{"compound": "tetragonal ScW2Tc3", "space_group": "P4/mmm, #123", "method": "DFT (r2SCAN)", "ε′(633 nm)": 18, "imaginary part of the relative permittivity at 633 nm": 52}